We ran r2SCAN+rVV10 on the reaction SiHCl* → Si* + HCl(g) (elimination from an adsorbed fragment; the group's Cl leaves with one of its own H atoms) bridging neighbouring atoms of two dimers in one row (Si and Si) on otherwise H-terminated Si(001)-(2×1) (2.36 nm² slab cell) (remark: the reference surface relaxed to a lower form) and found that its Cl-H distance at the transition state (a bond that the reaction forms) is 1.66 Å, its Si-Cl distance at the transition state (a bond that the reaction breaks) is 2.80 Å, its Si-H distance at the transition state (a bond that the reaction breaks) is 1.62 Å and its lower bound on the transition state's imaginary frequency is 811 cm-1.

We ran r2SCAN+rVV10 on the reaction Cl* + H* → HCl(g) (recombinative desorption) at the two atoms of one dimer (Si-Cl and C-H) on otherwise clean Si(001)-2×1 (2.36 nm² cell) and found that its Cl-H distance at the transition state (a bond that the reaction forms) is 1.33 Å, its C-H distance at the transition state (a bond that the reaction breaks) is 2.06 Å, its Si-Cl distance at the transition state (a bond that the reaction breaks) is 3.05 Å and its lower bound on the transition state's imaginary frequency is 40 cm-1.

When the reaction Cl* + H* → HCl(g) (recombinative desorption) at neighbouring atoms of two dimers in one row (Si-Cl and Si-H) on otherwise H-covered Si(001)-2×1, with one Ge atom in the nearest like top site that isn't bonded to the site (2.36 nm² cell) is calculated with r2SCAN+rVV10 (remark: the saddle may be that of another motion), the Cl-H distance at the transition state (a bond that the reaction forms) is 1.29 Å, the Si-H distance at the transition state (a bond that the reaction breaks) is 5.27 Å, the Si-Cl distance at the transition state (a bond that the reaction breaks) is 2.80 Å and the lower bound on the transition state's imaginary frequency is 147 cm-1.

We ran r2SCAN+rVV10 on the reaction SiH2Cl* → SiH* + HCl(g) (elimination from an adsorbed fragment; the group's Cl leaves with one of its own H atoms) at two bonded surface atoms (Ge-SiH2Cl and Ge-H) on Ge(110) surface with all other surface sites capped by H (1.36 nm² slab cell) and found that its Cl-H distance at the transition state (a bond that the reaction forms) is 1.57 Å, its Si-Cl distance at the transition state (a bond that the reaction breaks) is 2.91 Å, its Si-H distance at the transition state (a bond that the reaction breaks) is 1.68 Å and its lower bound on the transition state's imaginary frequency is 457 cm-1.

When the reaction Cl* + H* → HCl(g) (recombinative desorption) at neighbouring atoms of two dimers in one row (Ge-Cl and Ge-H) on otherwise clean Ge(001)-2×1 with one B atom at the other end of the first atom's dimer (2.56 nm² slab cell) is calculated with r2SCAN+rVV10, the Cl-H distance at the transition state (a bond that the reaction forms) is 1.49 Å, the Ge-H distance at the transition state (a bond that the reaction breaks) is 1.94 Å, the Ge-Cl distance at the transition state (a bond that the reaction breaks) is 2.61 Å and the lower bound on the transition state's imaginary frequency is 303 cm-1.

When the etch step HCl(g) → Cl (on 1 Si) + H (on 1 N) (HCl splitting its H-Cl bond, starting over Si and N) on clean β-Si3N4(10-10) surface (periodic slab with a lateral area of 1.32 nm²) is calculated with r2SCAN+rVV10, the Cl-H distance at the transition state (a bond that the reaction breaks) is 1.31 Å.